Computed values

1. Ca + Mo system (two neutral atoms in free space), lowest-lying state found, measured from the free-atom dissociation limit: scalar-relativistic Hartree-Fock (remark: not checked against measurements) interaction energy (1.2 Å apart) 58.00 eV, interaction energy (1.3 Å apart) 39.97 eV, interaction energy (1.4 Å apart) 27.73 eV, interaction energy (1.5 Å apart) 19.55 eV, interaction energy (1.6 Å apart) 14.17 eV, interaction energy (1.8 Å apart) 8.212 eV
2. A-type La₂O₃, interstitial H atom adjacent to an O interstitial (Hᵢ–Oᵢ), charge 0, spin 1/2, about Cs symmetry, nucleus: La with 7 O at 2.32 to 2.68 Å, 2.32 Å from the atom with the most spin: r2SCAN on HSE06 geometries (remark: this charge is never the stable one; the isotropic part lacks core polarization) isotropic ¹³⁹La hyperfine coupling a 176 MHz, axial ¹³⁹La hyperfine coupling b (A∥ = a + 2b) 21.0 MHz
3. gas-phase reaction GaMe2Br → GaMe2 + Br: a collision-limit estimate on PBE0-D3(BJ) (remark: not checked against measurements) log10 of an upper bound on the high-pressure rate constant in s⁻¹ (200 °C) -27.1, log10 of an upper bound on the high-pressure rate constant in s⁻¹ (300 °C) -19.5, log10 of an upper bound on the high-pressure rate constant in s⁻¹ (400 °C) -14.1
4. C₂H₆ on AlN(0001) with 75% of top Al sites capped by NH₂ and 25% by NH₃, molecular adsorption, coverage 1.00 nm⁻²: rev-vdW-DF2//r2SCAN+rVV10 (remark: not checked against measurements; the slab has an unscreened polarization field) adsorption energy (negative if bound) -0.18 eV